First-principles data

C5 Si3 Ti2 (P3m1) was studied in hybrid DFT (HSE06), where its calculated largest gap near E$_F$ equals 1.949 eV and its calculated E$_{gap}$ (HOMO-LUMO) equals 1.949 eV.
Within PET-OMAD-S+D3(BJ) (machine-learned potential), a sheet of Hf2 S3 Se5 Zr2 is found to have a mixing energy relative to isostructural HfZrSe$_4$ and HfZrS$_4$ sheets of 0.008 meV atom⁻¹.
Within hybrid DFT (HSE06), the (110) surface plane of S4 Sn1 Ti1 (Imma) (d$_{slab}$ = 7.6 Å) (remark: doubtful: the cells may differ in a second way, such as a distortion that only some of them made, so their differences needn't come from the stated change) is found to have a calculated lowest direct band-gap energy E$_{dir}$ of 1.381 eV.
A neutral phosphorus vacancy defect in P1 W1 (P$\bar{6}$m2) (supercell size: 36 atoms) was studied in DFT-PBE, where its average DOS within approximately ±0.4 eV of the Fermi level equals 0.481 states/eV per atom.
Within r2SCAN+D3(BJ), Sb2 Se1 Te2 (P1) is found to have a lattice parameter a of 4.196 angstrom, a lattice parameter b of 7.260 angstrom and a unit-cell parameter c of 10.41 angstrom.
In2 N4 Sc1 Y1 (Pmm2) was studied in DFT-PBEsol, where its electron effective mass equals 0.22 m_e.
Within DFT-PBEsol, a neutral O vacancy (next to 4 Mg and 2 Zn) in MgZnO2 (P4/mmm) (32-atom cell) is found to have an average outward displacement of the defect's nearest neighbors of -0.025 angstrom and a displacement d$_{max}$ of the most displaced host atom of 0.206 angstrom.
Within DFT-PBEsol, AlIn2GaO6 (R3) is found to have a formation enthalpy of -2.01 eV/atom.
Within hybrid DFT (HSE06), Ge3 N8 Si3 (P$\bar{6}$) is found to have a calculated largest gap near E$_F$ of 4.837 eV and a calculated E$_{gap}$ (HOMO-LUMO) of 4.837 eV.
The (11$\bar{2}$0) surface plane of alpha-GeTe (d$_{slab}$ = 8.5 Å) was studied in PBE0@PBE, where its E$_{vac}$ − E$_{VBM}$ equals 5.35 eV.
A substitutional zirconium impurity at the scandium site (site 2 of 2) in Al1 N4 Sc3 (I4/mmm) (on 1 of 12 sublattice sites) was studied in PET-MAD-S 1.6+D3(BJ) (machine-learned potential), where its substitution energy E$_{sub}$ equals 0.41 eV.
Ir1 O4 W1 (P2$_1$/c) was studied in DFT-PBEsol, where its cell volume per atom equals 11.1 A^3/atom.
Within PBE0@PBE, a sheet of Hf1 S1 Se1 (P2/m) (1L) is found to have an E$_{vac}$ − E$_{VBM}$ of 6.56 eV.
Within DFT-PBE, Ba1 Ca1 O12 Pb2 Ti4 (Amm2) is found to have a Hill shear modulus of 41.76 GPa, a Young's modulus (Voigt–Reuss–Hill average) of 103.6 GPa, a largest normal-mode wavenumber at the simulation cell's Brillouin-zone center of 793.0 1/cm, a mixing enthalpy with respect to Pmm2 BaPbTi$_2$O$_6$ and Pmm2 CaPbTi$_2$O$_6$ of -0.984 meV atom⁻¹, a ν$_{VRH}$ of 0.240 and a longitudinal acoustic velocity (polycrystalline average) of 4.560 km/s.
The (111) surface plane of Cs2 I6 Sn1 (Fm$\bar{3}$m) (d$_{slab}$ = 20.9 Å) was studied in DFT-PBEsol (remark: doubtful: it includes the strain energy of another functional's geometry), where its surface energy γ equals 0.06 J m⁻².
Within DFT-PBEsol, As1 Ca1 S1 Y1 (P4/mmm) is found to have a formation enthalpy of -1.85 eV/atom.
Within r2SCAN+rVV10, a sheet of Ga1 In1 S1 Se1 (R3m) (4-layer stack) is found to have a calculated lowest direct band-gap energy E$_{dir}$ of 0.837 eV.
The (11$\bar{2}$0) surface plane of Al1 Bi1 In1 P1 (R3m) (d$_{slab}$ = 8.6 Å) was studied in DFT-PBEsol, where its E$_{vac}$ − E$_{VBM}$ equals 4.73 eV.
The (100) surface plane of Hf1 Si2 Ti1 (Pmn2$_1$) (d$_{slab}$ = 9.2 Å) was studied in PET-OMat-S (machine-learned potential), where its surface energy γ equals 1.83 J m⁻².
Within DFT (r2SCAN), alpha-TiPt (remark: doubtful: it includes the strain energy of another functional's geometry) is found to have a formation enthalpy of -1.00 eV/atom.
In experiments on Nb2 O5 (phase not stated), the density is 4.7 g/cm³. Within PBE+D3(BJ), Nb2 O5 (P2$_1$/m) is found to have a lattice parameter a of 6.665 angstrom, a lattice parameter b of 3.800 angstrom, a unit-cell parameter c of 7.087 angstrom, a crystallographic density D$_x$ of 4.918 g/cm³, an average nearest-neighbour interatomic distance of 1.831 angstrom and a lattice parameter β (conventional cell) of 90.19 deg.
The (001) surface of TaNO (C2/m) (12.8 Å film) was studied in DFT-PBE, where its E$_{vac}$ − E$_{VBM}$ equals 6.09 eV.
B2 C2 Lu1 (P4/mbm) was studied in DFT-PBEsol, where its average DOS within approximately ±0.4 eV of the Fermi level equals 0.152 states/eV per atom, its Hill shear modulus equals 131.0 GPa, its Young's modulus (Voigt–Reuss–Hill average) equals 321.0 GPa, its second-order elastic constant C$_{11}$ equals 559.6 GPa, its second-order elastic constant C$_{12}$ equals 247.6 GPa and its second-order elastic constant C$_{13}$ equals 32.48 GPa.
A sheet of CdI2-type HfS$_2$ (1L) was studied in hybrid DFT (HSE06), where its calculated lowest direct band-gap energy E$_{dir}$ equals 2.994 eV.